Simulation summary

- cesium niobium oxide (CsNbO₃) [Pbcm, No. 57]: r2SCAN stabilization energy due to electron self-trapping 0.74 eV, depth of the electron polaron state below the conduction band minimum 1.93 eV, depth of the self-trapped electron level on Nb 1.93 eV
- Cu2In2O5 [Pna21], (110) surface: r²SCAN+U+rVV10 surface energy per unit area 1.4 J/m2
- CuMgBe2AlO5 [R3m], (11-23) surface: r2SCAN (remark: may be polar) surface energy per unit area 1.3 J/m2
- B₂Na₂O₁₀TeY₂(010) surface [P2₁/c, No. 14]: r2SCAN ionization energy 5.7 eV